| crystal | symmetry | system | functional | remark | net spin moment of the cell [μB] | largest spin moment on one atom [μB] |
|---|---|---|---|---|---|---|
| ordered Mg₀.₇₅Zn₀.₂₅Te | P-43m | substitutional Al impurity at the Mg site, 1-in-12 replacement | AM05 | doubtful | 0.250 | 0.028 |
| BaAgAs | P6₃/mmc | neutral vacant As site, 24-atom supercell | r2SCAN meta-GGA | doubtful: the moment doesn't fit the electron count, so bands are partly filled on this k-mesh | 0.555 | 0.026 |
| MgZnGeO4 | Imma | Cu substituting for Zn, 1 in 4 | SCAN | - | 1 | 0.706 |
| α-Ge | - | substitutional N dopant, 6.25% N substitution | HSEsol | doubtful | 0.246 | 0.019 |
| CuAu-ordered GaP₀.₅As₀.₅ | P-4m2 | neutral Ga-on-As antisite defect, 32-atom supercell | DFT-LDA | doubtful | 0.000 | 0.000 |
| NaBa₃Ru₂O₉ | P6₃/mmc | substitutional La impurity at the Ba site (site 1 of 2), 1-in-6 replacement | DFT (PBE) | not the ground state | 7 | 0.955 |
| ordered Mg₀.₂₅Cd₀.₂₅Zn₀.₅O | R3m | substitutional N impurity at the O site (next to 4 Zn), doped with 25% nitrogen, biaxially strained by +0.75% in the ordered crystal's own (0001) plane | RPBE | doubtful | 0.347 | 0.108 |
| La₂NiZnO₆ | R-3 | neutral vacant Zn site, 40-atom supercell | DFT (PBE) | - | 2 | 0.158 |
| ordered Hg₀.₂Mg₀.₈S | Cm | substitutional Br impurity at the S site (site 2 of 5), 1-in-15 replacement | DFT (PBE) | doubtful | 0.334 | 0.035 |
| TiSiC₂ | P6₃mc | substitutional Bi impurity at the Ti site, 25% Bi substitution | r²SCAN0 | doubtful: the k-mesh, or the interpolation on it, may be too coarse | 0.041 | 0.031 |
| rutile-type MnF₂ | - | substitutional Fe impurity at the Mn site, 1-in-8 replacement | PBEsol+U | - | 1 | 4.673 |
| CsFeS₂ | Imm2 | neutral O in an interstitial position, 32-atom supercell | r2SCAN meta-GGA | - | 0.000 | 3.265 |